{"compound": "CsNiAsF6", "space_group": "C2", "method": "r2SCAN+U", "electron effective mass me* along the b direction [m0]": 10, "electron effective mass at 2° from the normal to the bc plane [m0]": 19}
{"compound": "Ba2GdInSe5", "space_group": "Cmc2_1", "method": "r2SCAN+rVV10", "electron effective mass along the a axis [m0]": 0.18, "effective electron mass in the c direction [m0]": 0.28, "electron effective mass me* along the b direction [m0]": 0.53}
{"compound": "Rb2TcCl6", "space_group": "I4/mmm", "method": "r2SCAN+rVV10", "ab-plane effective electron mass [m0]": 1.6}
{"compound": "K2NaTiF6", "space_group": "Immm", "method": "r2SCAN+U", "electron effective mass along the a axis [m0]": 16, "electron effective mass me* along the b direction [m0]": 22}
{"compound": "Na2Al2Sb3", "space_group": "P2_1/c", "method": "r2SCAN+rVV10", "electron effective mass me* along the b direction [m0]": 0.16, "electron effective mass along the a axis [m0]": 0.70, "effective electron mass in the c direction [m0]": 1.6}
{"compound": "CuC3H6S3I", "space_group": "P-1", "method": "r2SCAN+rVV10", "electron effective mass at 14° from the normal to the ab plane [m0]": 3.3, "me* (10° from [100]) [m0]": 6.0, "electron effective mass m* along a direction tilted 4° from the reciprocal axis b* [m0]": 27}
{"compound": "Rb2ThI5Br", "space_group": "I4mm", "method": "r2SCAN+rVV10", "ab-plane effective electron mass [m0]": 1.7, "effective electron mass in the c direction [m0]": 9.4}
{"compound": "CaY2O4", "space_group": "Cmcm", "method": "r2SCAN meta-GGA", "electron effective mass along the a axis [m0]": 0.52, "electron effective mass me* along the b direction [m0]": 0.85, "effective electron mass in the c direction [m0]": 1.7}
{"compound": "RbSmS4", "space_group": "P4/nbm", "method": "r2SCAN+rVV10", "ab-plane effective electron mass [m0]": 0.43, "effective electron mass in the c direction [m0]": 3.6}
{"compound": "Na2MnHfTe4", "space_group": "P2/m", "method": "r2SCAN+rVV10", "electron effective mass me* along the b direction [m0]": 0.16, "[101]-direction electron mass [m0]": 0.86, "electron m* at 3° relative to [10−1] [m0]": 34}
{"compound": "BaAuScS3", "space_group": "P2_1/m", "method": "r2SCAN meta-GGA", "electron effective mass me* along the b direction [m0]": 0.41, "electron effective mass along the a axis [m0]": 0.42, "me* (⊥ ab) [m0]": 13}
{"compound": "Nb4Co5Sb5", "space_group": "I-4", "method": "r2SCAN meta-GGA", "ab-plane effective electron mass [m0]": 2.1, "effective electron mass in the c direction [m0]": 1.9}
{"compound": "SrCaCrF7", "space_group": "Pnma", "method": "r2SCAN+U", "electron effective mass me* along the b direction [m0]": 3.8, "effective electron mass in the c direction [m0]": 18}
{"compound": "Sr2Al3O6F", "space_group": "P-1", "method": "r2SCAN meta-GGA", "electron m* at 6° relative to [01−1] [m0]": 0.44, "electron m* at 11° relative to [011] [m0]": 0.45, "electron effective mass at 13° from the normal to the bc plane [m0]": 0.47}
{"compound": "SmYBr3", "space_group": "C2/m", "method": "r2SCAN+rVV10", "electron effective mass me* along the b direction [m0]": 0.96, "effective electron mass in the c direction [m0]": 1.6, "electron effective mass m* parallel to the reciprocal axis a* [m0]": 33}
{"compound": "Fr2Pd3Te4", "space_group": "Fmmm", "method": "r2SCAN+rVV10", "electron effective mass along the a axis [m0]": 0.47, "effective electron mass in the c direction [m0]": 0.90, "electron effective mass me* along the b direction [m0]": 1.0}
{"compound": "KCe2InBr8", "space_group": "P2/m", "method": "r2SCAN+U", "electron effective mass me* along the b direction [m0]": 14}
{"compound": "Na2CaHfO4", "space_group": "P2/m", "method": "r2SCAN meta-GGA", "electron effective mass me* along the b direction [m0]": 0.46, "[101]-direction electron mass [m0]": 2.0, "[10−1]-direction electron mass [m0]": 3.4}
{"compound": "LiTlTe2", "space_group": "I-42d", "method": "r2SCAN+rVV10", "ab-plane effective electron mass [m0]": 0.21, "effective electron mass in the c direction [m0]": 0.30}
{"compound": "Rb2KGaAs2", "space_group": "Ibam", "method": "r2SCAN+rVV10", "electron effective mass along the a axis [m0]": 0.14, "effective electron mass in the c direction [m0]": 0.17, "electron effective mass me* along the b direction [m0]": 0.18}
{"compound": "Li4GeSe4", "space_group": "Cmcm", "method": "r2SCAN meta-GGA", "effective electron mass in the c direction [m0]": 0.39, "electron effective mass along the a axis [m0]": 0.55, "electron effective mass me* along the b direction [m0]": 3.8}
{"compound": "Sc2PuBr6", "space_group": "C2/m", "method": "r2SCAN+rVV10", "electron effective mass me* along the b direction [m0]": 3.9}
{"compound": "Li2SrHfF8", "space_group": "I-4", "method": "r2SCAN meta-GGA", "ab-plane effective electron mass [m0]": 23}
{"compound": "CsRa2Nb3O10", "space_group": "P4/mmm", "method": "r2SCAN meta-GGA", "ab-plane effective electron mass [m0]": 0.31}
{"compound": "RbNiIrCl6", "space_group": "P312", "method": "r2SCAN+U+rVV10", "ab-plane effective electron mass [m0]": 33, "effective electron mass in the c direction [m0]": 17}
{"compound": "CaCu2GeS4", "space_group": "I-42m", "method": "r2SCAN meta-GGA", "ab-plane effective electron mass [m0]": 0.66, "effective electron mass in the c direction [m0]": 0.61}
{"compound": "FeAl4O7", "space_group": "Cmcm", "method": "r2SCAN+U", "effective electron mass in the c direction [m0]": 0.45, "electron effective mass me* along the b direction [m0]": 0.46, "electron effective mass along the a axis [m0]": 0.48}
{"compound": "Ba2Be2O(BO3)2", "space_group": "P-6c2", "method": "r2SCAN meta-GGA", "ab-plane effective electron mass [m0]": 0.58, "effective electron mass in the c direction [m0]": 0.53}
{"compound": "LiSiBO4", "space_group": "I-4", "method": "r2SCAN meta-GGA", "ab-plane effective electron mass [m0]": 0.58, "effective electron mass in the c direction [m0]": 0.57}
{"compound": "C8H16N4S2", "space_group": "C2/c", "method": "r2SCAN+rVV10", "effective electron mass at 3° to the c direction [m0]": 4.9, "electron effective mass me* along the b direction [m0]": 14, "electron effective mass at 3° from the normal to the bc plane [m0]": 23}
{"compound": "KUCl4", "space_group": "C2/c", "method": "r2SCAN+U", "effective electron mass in the c direction [m0]": 0.11}
{"compound": "Ca2PbSnS4", "space_group": "P2/m", "method": "r2SCAN meta-GGA", "electron effective mass me* along the b direction [m0]": 0.26, "electron effective mass along the a axis [m0]": 0.27, "me* (⊥ ab) [m0]": 0.86}